Calculated properties

[PBEsol] clean Si(001)-2×1, band of the wag of PH2 bonded to Ge (one mode per cell) at the reacting site after the step PH3(g) → PH2* + H* (at the two atoms of one dimer (bare Ge and bare Ge)), 2.4 nm² cell (remark: not checked against measurements; the product may have lower forms): IIR per cell (E ⊥ surface) = 1.5 km/mol
[rev-vdW-DF2] amorphous SiO2 slab bearing 4.1 OH per square nanometer of surface, band of the bend of OH bonded to Si (mixed with the Si-O stretch of OH bonded to Si; motion of the slab's own bonds; the 2nd highest in wavenumber of 4 such; one mode per cell) at the reacting site before the step O-H* + SiMe3(NMe2) → O-SiMe2(NMe2)* + CH4, 1.5 nm² per periodic cell (remark: not checked against measurements; one small patch, and a learned potential made the glass): IIR per cell (E ⊥ surface) = 0.0 km/mol